Simulation summary

formula, symmetry, case, method, formation energy E_f [eV]
rhombohedral Li2TaNbO6, "R3, rhombohedral", "neutral Li_i, 40-atom cell, from the pure elements", PET-OMat-S (machine-learned potential), -1.30